Computed values

1. InGaZnO4 in the amorphous phase, Zn atom (neighbours O at 1.93, 2.02, 2.02 and 2.03 Å; nearest metal In at 2.94 Å; 2.39 Å from the defect) at an O vacancy (charge +2; the missing O was bonded to 2 Ga and 1 Zn; nearest metals Ga at 2.3 Å, Zn at 2.4 Å, Ga at 2.4 Å, Ga at 3.1 Å and In at 3.5 Å): r2SCAN meta-GGA (remark: not checked against measurements; a learned potential made the glass; without the cell's charged background, about 0.2 eV higher per unit of positive charge; with the core hole its sign may differ) Zn 1s BE shift (initial state only) vs. mean Zn BE of the defect-free film 0.38 eV, initial-state chemical shift of the Zn 1s XPS binding energy from the same atom's defect-free value 0.80 eV